DFT results

cluster of 6 Mg atoms on Rh(111), unreacted with the surface by r2SCAN+rVV10 (remark: this method missed its lab check; a larger cell may hold a lower, longer shape; the program warned about an electronic state; the slab's magnetism may be an artefact) -> ΔE(upright or heaped − flat-lying) 1.40 eV